Calculated properties

Formula & Symmetry & Case & Method & Remark & Result \\
\hline
Ta2W2MoN5 & P-6m2 & neutral vacant molybdenum site (Va_Mo), 40-site supercell, all Δμ = 0 relative to the elemental phases & r²SCAN & - & E_f -1.68 eV \\
In5Ga3Te2Se6 & Cm & two-dimensional crystal, 1L & HSE12s+SOC & doubtful & IP 6.17 eV \\